DFT results

| Compound | System | Theory | Remark | Mean nearest-neighbor distance of Ti [Å] | Shortest nearest-neighbor distance of Ti [Å] | Longest nearest-neighbor distance of Ti [Å] | Displacement of Ti from the lattice site [Å] | Mean nearest-neighbor distance of the replaced atom in the undoped host [Å] |
|---|---|---|---|---|---|---|---|---|
| InGaZnO4 (R3m) with Ti on 11.1% of the Zn sites (1.4×10²¹ cm⁻³) | crystal with Ga and Zn in separate layers, periodic array of neutral dopants, at the undoped r2SCAN lattice, site symmetry m | DFT (r2SCAN) | not checked against measurements; the cell's shape limits the site symmetry | 2.001 | 1.899 | 2.238 | 0.12 | 1.987 |